Computed values

HSE12s predicts that the (100) surface plane of Ta3NbV in C2/m (6.6 Å film) has a density of states within about 0.2 eV of the Fermi level of 1.155 states/eV per atom.
r2SCAN meta-GGA gives CdZnSSe in R3m a lattice constant a of 4.051 Å and a lattice constant c of 80.97 Å.
HISS predicts that V substituting for W in WP2 in C2/m (1 in 12) has a density of states within about 0.4 eV of the Fermi level of 0.249 states/eV per atom.
PBEsol+SOC gives magnesium-site iron (Fe(Mg)) in double perovskite MgLa2GeO6 (1 in 4) a net spin moment of the cell of 3.988 μB, a largest spin moment on one atom of 3.491 μB and a largest orbital moment on one atom, in size of 0.010 μB.
HSE06 hybrid DFT gives a neutral magnesium-on-gallium antisite (Mg(Ga)) (site 2 of 2) in MgAg5Ga6 in C2/m (36-atom cell) a density of states within about 0.4 eV of the Fermi level of 0.287 states/eV per atom.
HSE06 hybrid DFT gives gallium-site lead (Pb(Ga)) in ScAg2GaS4 in I-4 (1 in 5) a calculated widest gap near the Fermi level of 1.639 eV, a calculated gap between filled and empty levels of 0.635 eV, a net spin moment of the cell of 1 μB and a largest spin moment on one atom of 0.119 μB.
r2SCAN meta-GGA gives Ag4Au2Cu in Immm a mean distance from Au to its 12 nearest neighbours of 2.877 Å.
r2SCAN meta-GGA gives HfZrMoN3 in P63mc a density of states within about 0.4 eV of the Fermi level of 0.459 states/eV per atom.
r2SCAN meta-GGA predicts that a neutral missing iodine atom (V(I)) in Cs2TeI4 in I4/mmm (28-atom cell) has a net spin moment of the cell of 1 μB and a largest spin moment on one atom of 0.464 μB.
HSE06 hybrid DFT gives a neutral missing carbon atom (V(C)) (next to 3 Hf and 3 Mo) in Hf4MoC3N2 in R-3m (30-atom cell, from the pure elements) (remark: doubtful: it includes the strain energy of another functional's geometry) a formation energy of 0.50 eV.
HSE06 hybrid DFT gives the (001) surface of Ti3Ta2C4 in C2/m (19.6 Å film) (remark: doubtful: it includes the strain energy of another functional's geometry) a surface energy of 2.79 J/m².
SOGGA predicts that Be7FeCu8 in Fd-3m (far pair) has a density of states within about 0.4 eV of the Fermi level of 0.394 states/eV per atom, a spin polarisation near the Fermi level of -33.51 %, a net spin moment of the cell of 3.68 μB and a largest spin moment on one atom of 1.968 μB.
DFT (PBEsol) gives selenium-site iodine (I(Se)) (site 1 of 2) in ordered PbS0.25Se0.75 in Cmmm (1 in 12) (remark: doubtful) a substitution energy of 0.46 eV.
WC predicts that Nb3Ir in Pm-3n has a density of states within about 0.4 eV of the Fermi level of 0.770 states/eV per atom.
DFT (PBEsol) gives Hf4Zr4Ir4CoNi3 in P-43m a formation energy of -0.63 eV per atom.
PET-OMat-S (machine-learned potential) gives Hf3Nb3B4 in Amm2 a bulk modulus of 194 GPa.